- polar o-phase (Pca21) ZrO2 (011) film with 8 layers of metal ions and vacuum on both sides, polar axis along c, NH substituted for O, 1 per face per 38 Å² cell, face polarity as cut: one-shot HSE06 on r2SCAN+rVV10 orbitals and geometries (remark: not checked against measurements; the film left that phase as it relaxed, and what it became depends on the search; rough, as the bare film leaves this phase) ΔE per O → NH substitution vs. the bare slab (NH3 in, H2O out, negative if favorable) 1.171 eV
- polar o-phase (Pca21) HfO2 (001) film with 4 layers of metal ions and vacuum on both sides, c-axis polarization, 2 H2O added to each side of the slab, in-plane cell area 26 Å²: PBEsol on r2SCAN+rVV10 geometries (remark: the same calculation in r2SCAN+rVV10 missed its lab check; includes the effect of the field from its faces' net charge; it may have no barrier to the lower form; rough, as the bare film leaves this phase; only metastable) adsorption energy per H2O relative to the bare film (negative if favorable) -1.351 eV
- polar o-phase (Pca21) Hf0.5Zr0.5O2 (001) film with 8 layers of metal ions and vacuum on both sides, polar axis along c, alternating Hf and Zr planes, 2 H2O adsorbed on each surface and 1 H⁺ transferred from the positive to the negative surface per 26 Å² cell: PBEsol on r2SCAN+rVV10 geometries (remark: not checked against measurements; rough, as the bare film leaves this phase) reaction energy ΔE_rxn for H2O uptake (per cell, bare-film reference, negative if downhill) -6.343 eV